DFT results

As3Ga3InN (Amm2, No. 38) by PET-MAD-S 1.6 (machine-learned potential) (remark: without LO-TO splitting) => top optical phonon 466 cm-1